Computed values

An O atom (in F4HO2W; bonded to H and O; donating an H bond to O) of the adsorbed product of the step O-WF5* + H2O2 → O-WF4(OOH)* + HF (earlier: WF6 binds at O-H and loses F as HF) on silanol-terminated SiO2 (α-cristobalite, (101) face) with 4.9 single ≡Si–OH sites per nm² (surface coverage 0.61 nm⁻²) was studied in r²SCAN ΔSCF on r²SCAN+rVV10 geometries (remark: not checked against measurements; the product may have lower forms), where its initial-state part of the O 1s BE shift, referenced to O bonded to H and O in gaseous H2O2 equals 0.90 eV.
Within rev-vdW-DF2, the decomposition of adsorbed TiF4 to adsorbed TiF3 and adsorbed F on aluminum-terminated Al3Ti(110) with 17.1 preadsorbed aluminum atoms per square nanometer (A = 1.4 nm²) (remark: a structure isn't fully relaxed; DFT didn't follow the whole path) is found to have a transition-state Ti–F bond length for the bond being broken of 1.94 Å, an absolute value of the transition-state imaginary frequency, frozen slab of 35 cm⁻¹, a net charge on the adsorbate at the saddle point (Bader partitioning) of -0.96 e and a ZPE correction to the forward barrier of 0.00 eV.
Within PBEsol on HSE06 geometries, an Ag_In center in bixbyite In2O3 (Ia-3, cubic) (charge +1, spin 1/2, on the In site with 6 O at a mean 2.18 Å, about Ci symmetry, nucleus: In with 6 O at 2.13 to 2.22 Å, 3.87 Å from the atom with the most spin, mean of 2 alike) is found to have a Voronoi atomic spin population ρ of 0.002 electrons.
Within DFT-HSE06, F on O's site next to F on O's site in HfO2 (Pca21) (charge -1, spin 1/2, on the O site with 3 Hf at a mean 2.10 Å and the O site with 4 Hf at a mean 2.18 Å, about C1 symmetry, nucleus: Hf with 6 O at 2.13 to 2.23 Å and 1 F at 2.30 Å, 3.31 Å from the atom with the most spin) (remark: this charge is never the stable one; the electron may be partly the host's own) is found to have a Voronoi atomic spin population ρ of 0.061 electrons and a d-projected spin magnetization within the atom's PAW sphere of 0.046 electrons.
Within r²SCAN+rVV10, an O vacancy near the interface of HfSiO4 on Si(001) (0.9 Å into the amorphous HfSiO4 from interface 1, the upper (001) face of Si against HfSiO4, total charge 0, reaction: Si-Si + H2 → Si-H + H-Si) (remark: one path at one site in one model; not checked against measurements) is found to have a barrier for the forward reaction of 1.44 eV, a reverse barrier of 1.97 eV and an energy change of the reaction (products minus reactants) of -0.53 eV.
Within RPBE on r²SCAN geometries, the carbon recoil atom in SiC (P6_3mc, hexagonal) (single 27.1 eV recoil event, 4H structure, one of the nonequivalent lattice sites, 4-fold coordinated by Si, 192-atom simulation cell, T = 0 K, initial velocity along [-1 0.52 0.48 0.73] at 45° to a nearest-neighbor direction, aimed 0.9 Å wide of the Si atom 4.3 Å ahead) (remark: not checked against measurements) is found to have a maximum potential energy along the trajectory relative to the perfect crystal of 21.95 eV.
Within ωB97M-V//r²SCAN+rVV10 with a CCSD(T) cluster correction, the reaction O-H* + InMe3 → O-InMe2* + CH4 (first ligand exchange) on Si0.5Ge0.5(100), with OH on each dimer's Si and H on its Ge, on alternate sides of the row (1.22 nm² cell) (remark: r2SCAN+rVV10 missed its lab check on barriers; one random arrangement of the alloy) is found to have an activation barrier relative to the adsorbed state of 0.96 eV, a TS energy vs. separated reactants of -0.11 eV and a reverse barrier height with respect to the products in their adsorbed state of 1.53 eV.
SiCl2F2(ads) → SiClF2(ads) + Cl(ads) on Ti5Si3(0001) with mixed Si/Ti termination was studied in r²SCAN+rVV10//rev-vdW-DF2 (remark: the same calculation in rev-vdW-DF2 missed its lab check; run without spin, with rev-vdW-DF2's change with spin added; the program warned about an electronic state; the barrier may be too low, as DFT didn't follow the whole path; it probably has a faster way to split), where its activation barrier relative to the adsorbed reactant equals 0.39 eV and its apparent activation barrier, referenced to the gas-phase reactant equals -1.86 eV.
Within r²SCAN on HSE06 geometries, Ca on Sn's site in rutile SnO2 (P42/mnm) (charge +1, spin 3/2, about Cs symmetry, nucleus: Sn with 6 O at 1.97 to 2.14 Å, 2.14 Å from the atom with the most spin) (remark: the ground state is unsure) is found to have a Voronoi atomic spin population ρ of -0.007 electrons.
The reaction In-O + HBr → In-Br + H-O of one molecule with one In-O bond in a-InGaZnO4 (at one typical 2.2 Å bond of the attacked InO5 unit, leaving-group O attached to 2 Zn and 2 In, its other bonds at 103°, 104° and 105° to this one) was studied in r²SCAN on r²SCAN+rVV10 geometries (remark: the same calculation in r2SCAN+rVV10 missed its lab check on reaction energies; a learned potential made the glass; other bonds change too; the search is unsure in glasses with a metal; the molecule falls apart with no barrier), where its reaction energy relative to the gas-phase molecule and the pristine glass (negative = exothermic) equals 1.78 eV.
Within r²SCAN+rVV10, the reaction Mg-O + HF → Mg-F + H-O of one molecule with one Mg-O bond in a-MgAl2O4 (one scissile bond of 1.96 Å picked for a low-energy TS, attacked Mg centre bearing 5 O, departing O bearing 2 Al and 1 Mg at 109° and 133° to the scissile bond) (remark: barely checked against measurements; a learned potential made the glass; other bonds change too; probably about 0.2 eV too low, to judge by coupled cluster on molecules; the search is unsure in glasses with a metal; the attacked bond doesn't fully break) is found to have a transition-state energy relative to the gas-phase molecule and pristine glass of -0.37 eV.
Within DFT-HSE06, an O vacancy near the interface of orthorhombic HfO2(100) on amorphous SiO2 (3.0 Å into the orthorhombic HfO2 from interface 2, at a site bonded to 4 Hf) (remark: one site in one model; this method missed its lab check) is found to have an effective correlation energy U_eff at charge state 0 of 1.35 eV and an effective correlation energy U_eff at charge state -1 of -0.28 eV.
An O atom (bonded to 1 In and 3 Zn; 3.93 Å from the defect) at an O vacancy (charge +2; the missing O was bonded to 4 In; nearest metals In at 2.0 Å, In at 2.5 Å, In at 2.9 Å, In at 3.0 Å and Zn at 3.2 Å) in indium zinc oxide (amorphous, 5 In per 1 Zn) was studied in DFT-r2SCAN (remark: not checked against measurements; a learned potential made the glass; includes a lasting rearrangement of the glass; without the cell's charged background, about 0.2 eV higher per unit of positive charge; with the core hole its sign may differ), where its O 1s binding energy shift in the initial-state approximation, relative to the O mean in the pristine film equals -0.21 eV and its initial-state O 1s core-level shift (CLS) from the same atom's binding energy in the pristine structure equals -0.30 eV.
The etch step H(g) → H (on the site's own Si), with the surface's N-Si parted (the first reaction of H• near the Si-N back bond (to *NH) of (*N)2(*NH)SiF) on (0001) surface of β-Si3N4 terminated by F (6.0 nm⁻²) and NH (6.0 nm⁻²) (in-plane cell area of 1.50 nm²) was studied in rev-vdW-DF2//r²SCAN+rVV10 (remark: not checked against measurements), where its E_ads of the reactant (negative if bound) equals -0.09 eV and its energy of the product state with respect to the non-interacting reactants equals 0.91 eV.
Ni_5 cluster on 1L-MoTe2 (lowest-energy structure found, unreacted with the surface) was studied in rev-vdW-DF2 (remark: the same calculation in r2SCAN+rVV10 missed its lab check; an atom lies within the surface; rests on an intact structure that is metastable against reacting with the surface), where its E_form per atom (vs. bulk metal) equals 1.51 eV.
the tetragonal (P42/nmc) phase of HfO2 doped with Sc on 12.5% of cation sites, with 3.12% of the O sites vacant for charge compensation (epitaxially strained to the (001) plane of the polar phase at 0% biaxial strain, in its own lowest-energy orientation, single Hf28Sc4O62 SQS) was studied in r²SCAN+rVV10 (remark: not checked against measurements; the tetragonal cell is distorted, and is tetragonal only on average), where its one third of the trace of the optical dielectric tensor equals 4.66.